First-principles data

HSE06-D3(BJ)//r2SCAN+rVV10 run on slab of Si(110) whose top-layer atoms are each capped with one H, etch step (*Si)(*SiH)2Si• + CH3F(g) → (*Si)(*SiH)2SiF + CH3(g) (the dangling bond taking F from CH3F), 1.25 nm² cell (remark: not checked against measurements) finished: adsorption energy before reaction (negative if bound) = -0.16 eV, reaction energy (from the separated reactants to the separated products) = -0.78 eV, reaction energy (from the separated reactants to the adsorbed products, before desorption) = -0.92 eV, desorption energy of the gaseous product = 0.13 eV
HSE06-D3(BJ)//r2SCAN+rVV10 with a CCSD(T) cluster correction run on trimethylsilylated amorphous SiO2 (2.1 OSi(CH3)3 nm⁻², 2.1 OH nm⁻²), etch step (*O)3Si(OSi(CH3)3) + H2O(g) → (*O)3Si(OH) + Si(CH3)3(OH)(g) (H2O replacing OSi(CH3)3), at the Si that starts bonded to O at 1.59, O at 1.61, O at 1.65 and O at 1.65 Å, whose 1.59 Å bond breaks, 1.45 nm² cell (remark: not checked against measurements; one patch of a glass that a learned potential made; one site of one small amorphous model) finished: adsorption energy before reaction (negative if bound) = -0.29 eV, reaction energy (from the separated reactants to the separated products) = 0.37 eV, reaction energy (from the separated reactants to the adsorbed products, before desorption) = -0.17 eV, desorption energy of the gaseous product = 0.54 eV
rev-vdW-DF2//r2SCAN+rVV10 run on m-HfO2(-111) carrying 2.3 terminal OH/nm², 2.3 bridging OH/nm² and 2.3 H2O/nm², reaction O-H* + SiH(NMe2)3 → O-SiH(NMe2)2* + HNMe2 (first ligand exchange), 1.31 nm² cell (remark: not checked against measurements) finished: adsorption energy before reaction (negative if bound) = -0.70 eV, reaction energy (from the separated reactants to the separated products) = -0.83 eV, reaction energy (from the separated reactants to the separated products, at the best site found) = -1.14 eV, reaction energy (from the separated reactants to the adsorbed products, before desorption) = -1.33 eV, desorption energy of the gaseous product = 0.51 eV
rev-vdW-DF2//r2SCAN+rVV10 run on dimerized Ge(100)-(2×1) with one terminal Ge-I bond per dimer atom, etch step (*Ge)2(*GeI)GeI + HI(g) → (*Ge)2GeI2 + *GeHI (HI breaking the Ge-Ge dimer bond), 1.28 nm² cell (remark: not checked against measurements) finished: adsorption energy before reaction (negative if bound) = -0.23 eV, reaction energy (from the separated reactants to the product) = 0.85 eV
r2SCAN+rVV10 run on clean AlN (10-10) facet, reaction Mg(C5H5)2(g) → MgC5H5* + C5H5* (dissociative adsorption; MgC5H5 goes to the Al atom and C5H5 to the N atom) at two top atoms that face each other across a trough (bare Al and bare N), 1.23 nm² cell (remark: not checked against measurements) finished: adsorption energy before reaction (negative if bound) = -3.51 eV, reaction energy (from the separated reactants to the product, at the best site found) = -0.18 eV
HSE06-D3(BJ)//r2SCAN+rVV10 run on fluorinated α-Al2O3(0001), with 10.2 F per nm², ligand transfer F* + CCl4 → Cl* + CFCl3, which hands Cl to a top Al atom (originally bonded to 2 O and 2 F), 1.37 nm² cell (remark: not checked against measurements; the starting site has a lower form) finished: adsorption energy before reaction (negative if bound) = -0.40 eV, reaction energy (from the separated reactants to the separated products) = -0.10 eV, reaction energy (from the separated reactants to the adsorbed products, before desorption) = -0.42 eV, desorption energy of the gaseous product = 0.32 eV
r2SCAN+rVV10 run on clean AlSb (110) facet, reaction H2O(g) → OH* + H* (dissociative adsorption; OH goes to the Al atom and H to the Sb atom) at two bonded surface atoms (bare Al and bare Sb), 1.61 nm² cell (remark: not checked against measurements) finished: adsorption energy before reaction (negative if bound) = -1.25 eV, reaction energy (from the separated reactants to the product) = -0.96 eV
rev-vdW-DF2//r2SCAN+rVV10 run on 3/4-ML Cl-covered GaN(0001) (ML = one Cl per top Ga), etch step *GaCl2 + HCl(g) → *GaCl2-Cl + H (on 1 N), where Cl is shared with Ga and Ga (HCl splitting its H-Cl bond), 1.05 nm² cell (remark: not checked against measurements; the polar slab has an unscreened field) finished: adsorption energy before reaction (negative if bound) = -0.17 eV, reaction energy (from the separated reactants to the product) = 0.97 eV
r2SCAN+rVV10 run on (0001)-oriented β-Si3N4 covered by NH2 and NH species at respective areal densities of 6.0 and 6.0 per nm², etch step (*N)SiF3 + SF4(g) → *N(SF3) + SiF4(g) (SF4 breaking the last Si-N back bond; once the site has reacted with 2 HF; the site also has a dative bond), 1.50 nm² cell (remark: not checked against measurements; the reference surface relaxed to a lower form) finished: adsorption energy before reaction (negative if bound) = -0.61 eV, reaction energy (from the separated reactants to the separated products, at the best site found) = -0.84 eV
RPBE//r2SCAN+rVV10 run on hydroxylated monoclinic ZrO2(-111), with 4.5 bridging OH per nm², reaction O-H* + HfCp(NMe2)3 → O-Hf(C5H5)(NMe2)2* + HNMe2 (first ligand exchange), 1.33 nm² cell (remark: not checked against measurements; includes a rearrangement of the surface) finished: adsorption energy before reaction (negative if bound) = 1.22 eV
rev-vdW-DF2//r2SCAN+rVV10 run on Si0.5Ge0.5(100), with OH on each dimer's Si and H on its Ge, on alternate sides of the row, etch step (*Ge)(*GeH)(*Si)Si(OH) + HCl(g) → (*GeH)(*Si)SiCl(OH) + *GeH (HCl breaking the Si-Ge back bond), at the Si that starts bonded to O at 1.66, Si at 2.36, Ge at 2.39 and Ge at 2.47 Å, whose 2.39 Å bond breaks, 1.22 nm² cell (remark: not checked against measurements; one random arrangement of the alloy) finished: adsorption energy before reaction (negative if bound) = -0.49 eV, reaction energy (from the separated reactants to the product) = -0.33 eV
RPBE//r2SCAN+rVV10 run on fluorinated ZnO(10-10) in the wurtzite structure, 11.9×10¹⁴ F/cm², ligand transfer F* + BI3 → I* + BFI2, which hands I to a top Zn atom (originally bonded to 4 F and 1 O), 1.34 nm² cell (remark: not checked against measurements; the surface is metastable, as it has a lower form) finished: adsorption energy before reaction (negative if bound) = 0.23 eV, reaction energy (from the separated reactants to the adsorbed products, before desorption) = 0.12 eV, reaction energy (from the separated reactants to the separated products, in the surface's lowest form found) = -1.24 eV
ωB97M-V//r2SCAN+rVV10 run on rutile-phase TiO2(110) without adsorbates, reaction H2S → SH* + H* (dissociative adsorption), 1.15 nm² cell (remark: not checked against measurements; sensitive to the slab's thickness) finished: adsorption energy before reaction (negative if bound) = -0.78 eV, reaction energy (from the separated reactants to the product) = -1.00 eV
RPBE//r2SCAN+rVV10 run on LiF(100), ligand transfer F* + SiCl3(CH3) → Cl* + SiFCl2(CH3), which hands Cl to a top Li atom (originally bonded to 5 F), 1.18 nm² cell (remark: not checked against measurements) finished: adsorption energy before reaction (negative if bound) = 0.28 eV, reaction energy (from the separated reactants to the adsorbed products, before desorption) = 1.09 eV, reaction energy (from the separated reactants to the separated products, in the surface's lowest form found) = 0.00 eV